A surface Al atom (bonded to 3 O, and to O of the adsorbate; 0.3 Å above the adsorbate-free surface's top heavy atom) beside intact adsorbed COS on clean (0001) face of Al₂O₃ in the alpha phase (at a coverage of 0.73/nm²) was studied in PBEsol ΔSCF on r2SCAN+rVV10 geometries (remark: its lab check passed, but had no case like this), where its Al 2p3/2 relative binding energy (substrate line set to zero) equals 0.31 eV.